## CdZnSi2O6 [R3]
DFT-PBE results
electron effective mass m*: 0.32 m_0

## TiNbAl6 [Cmmm]
DFT-PBEsol results
volume per atom: 15.7 Å3/atom

## CoPdNi2Si8 [Cm], -1.6% biaxial strain in the (001) plane
DFT-r2SCAN results
volume per atom: 13.3 Å3/atom

## Ir3MnN [Pm-3m]
PW91 results
remark: not the ground state
density of states within about 0.2 eV of the Fermi energy: 0.855 states/eV per atom
spin polarisation in the vicinity of the Fermi level: -5.27 %
maximum spin magnetic moment on a single atom: 3.913 μ_B

## PtNi3Cu2Al4 [P3m1]
AM05 results
formation enthalpy: -0.42 eV/atom

## ordered WSe0.5Te1.5 [P3m1], +2.4% biaxial strain in the (0001) plane
DFT (LDA) results
calculated E_g (direct): 0.744 eV

## ordered W0.5Mo0.5O3 [P4/nmm]
DFT-PBEsol results
formation enthalpy: -2.08 eV/atom

## Co2PI [P-6m2], at 5 GPa
SevenNet-0 (machine-learned potential) results
volume per atom: 16.1 Å3/atom

## MnGa4 [Im-3m], +3.6% biaxial strain in the (001) plane
DFT-PBEsol results
volume per atom: 17.7 Å3/atom

## Nb2WMoSe8 [Imm2], +1% biaxial strain in the (010) plane
PBE+D3(BJ) results
energy relative to the unstrained structure: 2.394 meV/atom
mean biaxial stress (tension positive): 1.992 GPa

## Al3AsSb2 [P-4m2], +0.75% uniaxial strain along [001]
DFT-PBE results
calculated electronic band gap: 0.74 eV

## SrAl2TiO6 [R32], at 12 GPa
PBE0 results
calculated electronic band gap: 3.98 eV